Calculated properties

(20-1)-oriented NpV₂O₆ surface (C2/m)
functional: r2SCAN
surface formation energy: 0.59 J m-2

BeZn₁₅ (P-6m2)
functional: r2SCAN+rVV10
volume per atom: 13.6 A^3/atom

AgAu₃Bi₂ (R-3m)
functional: r2SCAN+rVV10
formation energy from the elements: 0.01 eV/atom

YFe2Si2 (I4/mmm), (116) surface
functional: r2SCAN
surface formation energy: 1.81 J m-2